Simulation summary

formula; symmetry; system; theory; remark; result
L12 zirconium trialuminide; -; -; r2SCAN with spin–orbit coupling; not checked against measurements; "electron-phonon interaction constant lambda 0.401; transport e-ph coupling strength λ_tr 0.446; Allen-Dynes logarithmic average phonon frequency 24.5 meV"
methylated a-SiO2 slab modeling SiOCH, bearing 2.8 Si-CH3 groups and 1.4 OH groups per nm²; -; reaction O-H* + butanal → O-(butanal·H)*, cell footprint 1.45 nm², gas pressure set to 10 Pa; transition-state theory on r2SCAN+rVV10; "this method missed its lab check on sticking probabilities; one patch of a glass that a learned potential made; the product can fall back, so it assumes a further step that takes 1 s; the slab may have a lower form"; "log10 of the net turnover frequency in s⁻¹ at 150 °C, neglecting competing reactions -12.2; log10 of the net turnover frequency in s⁻¹ at 250 °C, neglecting competing reactions -10.1; log10 of the net turnover frequency in s⁻¹ at 350 °C, neglecting competing reactions -9.0; log10 of the net turnover frequency in s⁻¹ at 450 °C, neglecting competing reactions -9.6"
β-gallium sesquioxide; #12; (O_i–O_i) defect complex, charge +2, at a 3-fold site of O, C1 symmetry, local vibrational mode: the highest of 2, shared by the defect's O and O; DFT (r2SCAN); its lab check passed, but had no case like this; "mode frequency (harmonic) 987 cm^-1; harmonic frequency with ¹⁸O replacing ¹⁶O at both O sites of the defect 949 cm^-1"
amorphous Si3N4 surface with 4.3 NH2 nm⁻² and 4.3 NH nm⁻²; -; "reaction N-H* + Hf(MeCp)2Me(OMe) → N-Hf(MeCp)2Me* + MeOH (Hf(MeCp)2Me(OMe) = methoxo(methyl)bis(methylcyclopentadienyl)hafnium) at a full inhibitor layer of acetic acid (bound by AcOH + NH2* → C2H3O2* + NH3; 4.3 per nm²), less one molecule per cell,, cell footprint 1.16 nm², gas pressure set to 10 Pa"; transition-state theory on ωB97M-V//r2SCAN+rVV10; "not checked against measurements; a spectator ligand has slipped on or left its metal; its edge-sharing tetrahedra may be unusually reactive; one patch of a glass that a learned potential made; the slab has a lower form; with estimated vibrations"; "log10 of the net turnover frequency in s⁻¹ at 150 °C, neglecting competing reactions -20.8; log10 of the net turnover frequency in s⁻¹ at 250 °C, neglecting competing reactions -17.8; log10 of the net turnover frequency in s⁻¹ at 350 °C, neglecting competing reactions -15.7"
amorphous phase of In-Ga-Zn-O with 1:2:1 cation stoichiometry; -; "O atom (bonded to 2 In, 1 Ga and 1 Zn; 3.16 Å from the defect) at interstitial H (charge -1; as H on metal; nearest metals Zn at 1.7 Å, Ga at 1.9 Å, Ga at 2.5 Å, Ga at 2.8 Å and Zn at 3.1 Å)"; DFT (r2SCAN); "not checked against measurements; a learned potential made the glass; usually not the lowest form at this charge; includes a lasting rearrangement of the glass; without the cell's charged background, about 0.2 eV higher per unit of positive charge; with the core hole its sign may differ"; "O 1s binding energy shift without final-state effects, relative to the O average in the defect-free film 0.27 eV; initial-state ΔBE(O 1s) vs. the same atom without the defect -0.03 eV"
amorphous phase of In-Ga-Zn-O with 2:2:1 cation stoichiometry; -; "O atom (bonded to 2 In and 1 Ga; 1.66 Å from the defect) at interstitial H (charge -1; as a hydroxyl; nearest metals Ga at 2.4 Å, In at 2.6 Å, In at 2.6 Å, In at 2.6 Å and In at 2.9 Å)"; DFT (r2SCAN); "such values missed their lab check; a learned potential made the glass; it may ionize in a larger cell; metals trap two of the electrons, and in HSE06 such forms are almost never as stable as charge +1"; "¹⁷O C_Q 4.24 MHz; EFG asymmetry parameter η 0.76"
Cu2O(100) with 5.6 bridging OH/nm² (model of native copper oxide); -; reaction O-H* + MoF6 → O-MoF5* + HF, 1.43 nm² supercell; rev-vdW-DF2//r2SCAN+rVV10; "r2SCAN+rVV10 missed its lab check on barriers; a spin crossing wasn't calculated; a structure isn't fully relaxed; an electron probably moves on adsorption; the adsorbed molecule is an ion"; activation barrier from the adsorbed state 0.66 eV
tetragonal PbTiO3(001) thin film (space group P4mm) with platinum (001) top and bottom electrodes shorted together; -; 17-cation-layer film, TiO2 termination, biaxial epitaxial strain of -3%, fcc-Pt strained to the film lattice, abrupt monodomain model; r2SCAN+rVV10; not checked against measurements; "minimum principal strain of the electrode matched to the film (tensile positive) -4.4 %; major principal strain imposed on the electrode to fit the film (positive in tension) -4.4 %"
MoCl5/(2×2)-O/Ir(111) with a quarter monolayer of fcc-site O; -; molecularly adsorbed at 0.98 per nm²; rev-vdW-DF2; "not checked against measurements; at best metastable, as a reacted form is lower in r2SCAN+rVV10; a bond of the surface opens"; binding energy to the surface (negative if bound) -3.03 eV
reaction Si2H6* → SiH3SiH2* + H* on Si-terminated CoSi2(111) precovered with 5.4 SiCl per nm²; -; surface cell area 1.12 nm²; harmonic transition-state theory on rev-vdW-DF2; this method missed its lab check on clean surfaces' barriers; "log10 of the forward rate coefficient in s⁻¹ at 200 °C 5.2; log10 of the forward rate coefficient in s⁻¹ at 300 °C 6.3; log10 of the forward rate coefficient in s⁻¹ at 400 °C 7.1; log10(k_rev/s⁻¹) at 300 °C, per site at unit coverages 1.8; log10(reaction probability per collision from the gas) at 300 °C, site blocking by the layer ignored -4.9"
the reaction MoO(NH2)Cl* → MoO(HCl)(NH)* on Mo/N-terminated β-Mo2N(001); -; -; harmonic transition-state theory on rev-vdW-DF2; this method missed its lab check on barriers; "log10 of the forward rate coefficient in s⁻¹ at 200 °C -16.1; log10 of the forward rate coefficient in s⁻¹ at 300 °C -10.8; log10 of the forward rate coefficient in s⁻¹ at 400 °C -7.0; decadic logarithm of the backward rate coefficient in s⁻¹ at 300 °C 3.0"
gas-phase dissociative electron attachment e⁻ + SbCl2(OMe) → SbCl(OMe) + Cl⁻; -; -; r2SCAN-D4//ωB97X-D3(BJ); not checked against measurements; 0 K thermochemical threshold energy 0.01 eV
the aqueous equilibrium [Cu(H2O)4]⁺ + C10H12N2O8⁴⁻ ⇌ [Cu(C10H12N2O8)(H2O)]³⁻ + 3 H2O; -; ligand, in any protonation state: ethylenediaminetetraacetate; PBE0-D3(BJ)/SMD//B3LYP-D4 with 12 explicit outer waters; "the same calculation in ωB97M-V/SMD missed its lab check; the method's mean absolute error on like measurements is 2.2 log units"; decadic logarithm of the complexation constant at 25 °C 18.7
gas-phase dissociative ionization e⁻ + SnMe3(NSi2H6) → SnMe2(NSi2H6) + CH3⁺ + 2 e⁻; -; -; ωB97M-V//ωB97X-D3(BJ); not checked against measurements; 0 K thermochemical threshold energy 12.71 eV
Ge-doped rutile TiO2 (5 Ge replacing Ti in 8 formula units); -; one quasi-random cell, stress-free, space group Immm, the ideal rutile cell's axes a ≤ b; PBEsol on r2SCAN+rVV10 geometries; not checked against measurements; "average a-axis dynamical effective charge of germanium 4.40 e; mean Ge BEC along b 4.40 e; Born effective charge along c averaged over all Ge ions 4.80 e; average a-axis dynamical effective charge of titanium 5.70 e; mean Ti BEC along b 5.70 e; Born effective charge along c averaged over all Ti ions 6.73 e"
bare W(100); -; one impact of a neutral 15 eV He atom, incident along the normal, on a line that passes 1.36 Å from W at the top and 1.23 Å from W 1.5 Å below the top, slab at 0 K, at the moment of the greatest force on the projectile; DFT (r2SCAN); "not checked against measurements; one trajectory, not a mean"; potential energy relative to the slab at rest and the projectile at infinity 11.41 eV
dissociative (e,2e) reaction of gas-phase TeF leading to F⁺ and atomic Te; -; -; CCSD(T)//ωB97X-D3(BJ); not checked against measurements; 0 K thermochemical threshold energy 20.80 eV
single gas-phase pair of neutral Ba and Ta atoms; -; lowest-energy state found, with respect to the isolated atoms; scalar-relativistic Hartree-Fock; "not checked against measurements; lacks spin-orbit coupling, which matters here"; "pair interaction energy at an interatomic distance of 2 Å 6.500 eV; pair interaction energy at an interatomic distance of 2.2 Å 2.929 eV; pair interaction energy at an interatomic distance of 2.4 Å 1.192 eV; pair interaction energy at an interatomic distance of 2.6 Å 0.324 eV"
heavily gallium-doped Si3Ge (P-4m2) with 4.17% silicon-site substitution (1.5×10²¹ cm⁻³); -; ordered alloy, periodic array of neutral dopants, site beside 2 Si and 2 Ge, at the undoped r2SCAN lattice, site symmetry mm2, no spin-orbit coupling; LAK on r2SCAN geometries; "not checked against measurements; another form is close in energy, and other methods may prefer it"; "VBM energy of the doped crystal relative to the pristine VBM, after alignment at the host cores 0.221 eV; spectral weight retained by the valence band edge 93 %; Ga contribution to the valence band maximum 7.1 %; ΔE_C on doping (host-core aligned) 0.113 eV; conduction-band-edge spectral weight after doping 98 %; Ga character of the CBM 2.4 %"
gaseous SiF2⁻; -; doublet, anion of: silicon difluoride; ωB97X-D3(BJ); -; "harmonic vibrational frequency of mode 1 of 3 (ascending order) 304 cm^-1; harmonic vibrational frequency of mode 2 of 3 (ascending order) 680 cm^-1; harmonic vibrational frequency of mode 3 of 3 (ascending order) 685 cm^-1"
gallium mononitride; #186; wurtzite phase, under pure shear stress on the (11-20) plane in the [0001] direction; DFT (r2SCAN); past the first instability in r2SCAN; "true shear stress τ at γ = 35% 28.6 GPa; true shear stress τ at γ = 36.8% 28.8 GPa; true shear stress τ at γ = 38.5% 28.7 GPa; true shear stress τ at γ = 39.4% 28.0 GPa"
clean Si(111)-2×2 with adatoms; -; band of the antisymmetric deformation of SiH3 bonded to Si (2 modes per cell) at the reacting site after the step SiH4(g) → SiH3* + H* (at an adatom and the nearest rest atom (bare Si and bare Si)), cell area 1.5 nm²; DFT (PBEsol); the product may have lower forms; intensity-weighted average harmonic wavenumber 882 cm^-1
Cu2ZrIn; Fm-3m; -; RPBE + Boltzmann transport with electron-phonon scattering; the same calculation in r2SCAN missed its lab check on Hall coefficients for a constant mean free path; "ordinary low-field Hall coefficient R_H at 295 K (negative for electrons) -2.71 ×10⁻¹⁰ m³/C; Hall mobility limited by electron-phonon scattering at T = 295 K 16 cm²/Vs"
amorphous porous organosilicate (SiCOH) with a 2:3 molar ratio of methyl groups to silicon (Si27C18O45H54 structural model); -; one CO molecule, at the migration bottleneck of one glass model, centred 3.03 Å from the nearest atom before gas insertion, tightest contact 2.97 Å from guest O to host H; PBE0-D3(BJ) on r2SCAN+rVV10 geometries; "not checked against measurements; the glass is a bond-switching model; the gas only turns or shifts at the saddle; the top is approximate, as no saddle converged"; "activation energy for permeation, from the gas phase to the top of the easiest path through the glass -0.14 eV; diffusion energy barrier ΔE_diff (top of the easiest pathway through the glass, with the lowest-energy site as zero) 0.08 eV"
gas-phase ligand-exchange intermediate (reactants WOF4 + BH3, products WH(O)F3 + BH2F); -; 2S+1 = 1, both reactant-side and product-side bonds present; r2SCAN-D4//ωB97X-D3(BJ) (ωB97X-V for some structures); not checked against measurements; 298 K enthalpy referenced to the isolated reactants -48.3 kJ mol⁻¹
4H-carborundum; -; (V_C–Ga_Si) defect complex, hk configuration, Si(h) and C(k) sites, total magnetic moment 0 μ_B for q = +1 and 1 μ_B for q = 0; DFT (r2SCAN); this method missed its lab check; "(0/+) thermodynamic transition level above the valence band edge 1.65 eV; (0/+) thermodynamic transition level below the conduction band edge 0.96 eV"
H2O adsorbed on the (10-15) face of ruthenium with an existing adlayer of 1.8 acac/nm²; -; 1.69 nm² cell, acac: acetylacetonate; rev-vdW-DF2; -; "shortest O-Ru distance (adsorbate O, surface Ru) 2.18 Å; maximum O-H bond length within the adsorbate 1.03 Å"
gaseous TaHCl4; -; name: tetrachlorohydridotantalum; ωB97X-D3(BJ); -; "distance between Ta and H 1.725 Å; shortest distance from the central tantalum atom to a ligand chlorine atom 2.266 Å; max. central atom-ligand distance d(Ta-Cl) 2.295 Å; narrowest Cl–Ta–Cl angle 95 degrees; maximum Cl-Ta-Cl angle 158 degrees; smallest angle between Ta–Cl and Ta–H bonds at the same Ta atom 79 degrees"
polar orthorhombic (Pca21) HfO2 with Ti on 12.5% of the cation sites; -; (001) film, equibiaxial strain +2%, one SQS realization, cell contents Hf28Ti4O64; HSE06 on r2SCAN+rVV10 geometries; not checked against measurements; calculated band gap (counting any defect levels) 4.64 eV
hydroxylated monoclinic ZrO2(-111), with 4.5 bridging OH per nm², carrying the product of O-H* + RuCp2 → O-Ru(C5H5)* + CpH; -; reaction Ru(C5H5)* + H2 → RuH(C5H5)* + H* (with that H on an atom that held the fragment), 1.33 nm² supercell; optB88-vdW//r2SCAN+rVV10; "not checked against measurements; the precursor's own reaction is doubtful"; ΔE_rxn (separated reactants → adsorbed products) -0.43 eV
fluorinated monoclinic ZrO2(-111), with 18.0 F per nm²; -; reaction Zr* + 4 F* + 4 HI(g) → Zr vacancy + ZrI4(g) + 4 HF(g) at a top Zr atom (originally bonded to already come out onto the surface, 6.4 Å from its site, and has 6 F), in a rebuilt form of the surface, 1.33 nm² cell; HSE06-D3(BJ)//r2SCAN+rVV10; "r2SCAN+rVV10 missed its lab check on which materials etch; the surface has many rebuilt forms, and lower ones may exist; the surface is metastable, as it has a lower form"; overall reaction energy per atom removed 3.20 eV
bimolecular gas-phase O-transfer step from MoO2F2 + CO to MoOF2 + CO2; -; -; ωB97M-V//ωB97X-D3(BJ); this method missed its lab check on transition metals' reaction enthalpies; "Δ_rH(298 K) 58.4 kJ mol⁻¹; reaction Gibbs free energy (T = 100 °C, p = 1 bar) 52.3 kJ mol⁻¹; reaction Gibbs free energy (T = 200 °C, p = 1 bar) 50.9 kJ mol⁻¹; reaction Gibbs free energy (T = 300 °C, p = 1 bar) 49.6 kJ mol⁻¹; reaction Gibbs free energy (T = 400 °C, p = 1 bar) 48.3 kJ mol⁻¹"